Computed values

- a-InGaO (In:Ga = 1:2), O atom (bonded to 2 In and 1 Ga; 3.45 Å from the defect) at interstitial H (charge -1; as H on metal; nearest metals Ga at 1.5 Å, Ga at 2.8 Å, Ga at 3.0 Å, Ga at 3.3 Å and In at 3.4 Å): LAK on r2SCAN geometries (remark: such values missed their lab check; a learned potential made the glass; usually not the lowest form at this charge) NQCC C_Q for ¹⁷O 5.89 MHz
- a-InGaO (In:Ga = 3:1), O atom (bonded to 4 In; 3.46 Å from the defect) at an O vacancy holding one H (charge +1; as H on metal; the missing O was bonded to 3 In and 1 Ga; nearest metals Ga at 2.0 Å, In at 2.1 Å, In at 2.2 Å, In at 2.4 Å and In at 3.6 Å): LAK on r2SCAN geometries (remark: such values missed their lab check; a learned potential made the glass) NQCC C_Q for ¹⁷O -1.67 MHz